Task: estimate the r²SCAN+rVV10 result for one K atom on free-standing monolayer GaS with one S vacancy in the upper face (remark: not checked against measurements; may not be converged).
Answer: activation energy for passing through the sheet from above, starting from the landing site 3.82 eV and bottom-to-top penetration barrier (Eb) from the as-landed adsorbed state 3.89 eV

Q: What does rev-vdW-DF2 on r²SCAN+rVV10 geometries give for K single atom on free-standing 1L h-BN with a four-atom vacancy cluster (one N plus three neighbours) whose 6 rim atoms are substituted by O (remark: not checked against measurements; leaving the opening costs more)?
A: The cross-layer diffusion barrier starting at the landing site is 0.19 eV.

Task: estimate the r²SCAN+rVV10 result for a single Sr atom on freestanding graphene containing a 21.8° tilt grain boundary composed of 5-7 rings (remark: not checked against measurements).
Answer: cross-layer diffusion barrier starting at the landing site 11.81 eV

Task: estimate the r²SCAN+rVV10 result for one V atom on free-standing graphene with a 21.8° tilt boundary of pentagons and heptagons (remark: not checked against measurements; assumes that the spin changes freely).
Answer: cross-layer diffusion barrier starting at the landing site 4.54 eV

Task: estimate the RPBE on r²SCAN+rVV10 geometries result for one strontium atom on an unsupported, defect-free monolayer of 1T-TiS2 (remark: not checked against measurements).
Answer: cross-layer diffusion barrier starting at the landing site 4.54 eV

Q: What does RPBE on r²SCAN+rVV10 geometries give for Sn adatom on a free-standing InSe monolayer containing a single top-layer Se vacancy (remark: not checked against measurements; a trap on the path costs more to leave; assumes that the spin changes freely)?
A: The activation energy for passing through the sheet from above, starting from the landing site is 1.97 eV and the bottom-to-top penetration barrier (Eb) from the as-landed adsorbed state is 2.15 eV.

Task: estimate the RPBE on r²SCAN+rVV10 geometries result for a single Mo atom on free-standing graphene with a V_C monovacancy, 2% biaxial tensile strain (remark: not checked against measurements; leaving the opening costs more).
Answer: cross-layer diffusion barrier starting at the landing site 3.88 eV

Task: estimate the r²SCAN+rVV10 result for one Ga atom on free-standing pristine monolayer GaSe (remark: not checked against measurements).
Answer: cross-layer diffusion barrier starting at the landing site 1.47 eV